Computed values

low-density amorphous InGaZnO4 (4.75 g/cm³), O atom (neighbours Zn at 1.95 Å (which has 4 O), Zn at 2.00 Å (4 O), Zn at 2.05 Å (4 O), In at 2.06 Å (6 O)), quenched sample no. 3, free of defects, convolved with a 1 eV broadening function, energies calibrated on the observed peak of ZnO | r²SCAN with a full core hole (remark: such values missed their lab check; a learned potential made the glass) | peak energy of the O K-edge absorption (5th of 5 peaks) 546.7 eV
non-crystalline In–Ga–Zn oxide with [In]:[Ga]:[Zn] = 2:1:1, O atom (neighbours Ga at 1.96 Å (which has 5 O), In at 2.03 Å (5 O), In at 2.18 Å (5 O), In at 2.35 Å (6 O)), quenched sample no. 1, free of defects, convolved with a 1 eV broadening function, energies calibrated on the observed peak of ZnO | LAK with a full core hole on r²SCAN geometries (remark: such values missed their lab check; a learned potential made the glass) | peak energy of the O K-edge absorption (5th of 5 peaks) 543.1 eV